First-principles data

DFT (PBEsol) gives a (10-10) film of Ca2Ag (about 7 Å thick, with La for the outermost Ca) a mean distance to the closest neighbouring atom of 3.031 Å, a vertical height h between the lowest and highest atoms of 5.414 Å and a substituent–host NN distance in the slab of 3.076 Å. r2SCAN meta-GGA gives NiAuIn2(10-10) surface (P-3m1) (14.4 Å thin film) a mean distance to the closest neighbouring atom of 2.600 Å, a slab thickness between the outermost nuclei of 12.86 Å and a minimum atomic pair distance r_min of 2.564 Å. r2SCAN meta-GGA gives Mg5Pt3(101) surface (I4/mcm) (4.7 Å thin film) a mean distance to the closest neighbouring atom of 2.604 Å, a slab thickness between the outermost nuclei of 3.662 Å and a minimum atomic pair distance r_min of 2.513 Å. DFT (PBEsol) predicts that a (100) thin film of CrRh3 (t ≈ 8 Å, outermost Cr atoms replaced with V) has a mean distance to the closest neighbouring atom of 2.520 Å, a vertical height h between the lowest and highest atoms of 5.560 Å and a substituent–host NN distance in the slab of 2.510 Å. HSE06 hybrid DFT predicts that KCuSe(11-20) surface (P6_3/mmc) (8.2 Å thin film) has a mean distance to the closest neighbouring atom of 2.584 Å, a slab thickness between the outermost nuclei of 6.739 Å and a minimum atomic pair distance r_min of 2.257 Å. DFT (PBEsol) gives Ra2SrPo3(10-10) surface (P-3m1) (4.4 Å thin film) a mean distance to the closest neighbouring atom of 3.363 Å, a slab thickness between the outermost nuclei of 3.843 Å and a minimum atomic pair distance r_min of 3.341 Å. r2SCAN meta-GGA gives the (10-10) surface of Sc4Rh2CuZn (R-3m) (5.3 Å film) a mean distance to the closest neighbouring atom of 2.619 Å, a slab thickness between the outermost nuclei of 4.036 Å and a minimum atomic pair distance r_min of 2.528 Å. DFT (PBEsol) predicts that manganese aluminum(101) surface (I4_1/amd) (13.2 Å thin film) has a mean distance to the closest neighbouring atom of 2.549 Å, a slab thickness between the outermost nuclei of 12.21 Å and a minimum atomic pair distance r_min of 2.530 Å. DFT (PBEsol) predicts that Fe4Co3Pd(110) surface (I4_1/amd) (6.1 Å thin film) has a mean distance to the closest neighbouring atom of 2.389 Å, a slab thickness between the outermost nuclei of 4.232 Å and a minimum atomic pair distance r_min of 2.330 Å. r2SCAN+D3(BJ) predicts that an isolated sheet of InGa2TeSe2 (Cm) (layer number N = 1) has a mean distance to the closest neighbouring atom of 2.531 Å, a vertical height h between the lowest and highest atoms of 5.330 Å, a cell length a of 3.937 Å and a unit-cell parameter b of 20.46 Å. r2SCAN meta-GGA predicts that Ag2Cu7Al3(010) surface (Imm2) (11.1 Å thin film) has a mean distance to the closest neighbouring atom of 2.559 Å, a slab thickness between the outermost nuclei of 9.536 Å and a minimum atomic pair distance r_min of 2.505 Å. r2SCAN meta-GGA gives Ni2SnAs(001) surface (Pmmn) (6.5 Å thin film) a mean distance to the closest neighbouring atom of 2.370 Å, a slab thickness between the outermost nuclei of 4.942 Å and a minimum atomic pair distance r_min of 2.278 Å. HSE06 hybrid DFT predicts that beta-CsBiS2(001) surface (7.2 Å thin film) has a mean distance to the closest neighbouring atom of 2.722 Å, a slab thickness between the outermost nuclei of 6.339 Å and a minimum atomic pair distance r_min of 2.438 Å. r2SCAN meta-GGA gives the (11-20) surface of hcp Sn (P63/mmc) (8.4 Å film) a mean distance to the closest neighbouring atom of 3.158 Å, a slab thickness between the outermost nuclei of 6.196 Å and a minimum atomic pair distance r_min of 3.098 Å. r2SCAN meta-GGA gives BaSrIn(110) surface (F-43m) (5.8 Å thin film) a mean distance to the closest neighbouring atom of 3.395 Å, a slab thickness between the outermost nuclei of 3.422 Å and a minimum atomic pair distance r_min of 3.311 Å. r2SCAN meta-GGA predicts that MgSc2O(11-20) surface (R3m) (6.4 Å thin film) has a mean distance to the closest neighbouring atom of 2.336 Å, a slab thickness between the outermost nuclei of 4.859 Å and a minimum atomic pair distance r_min of 2.004 Å.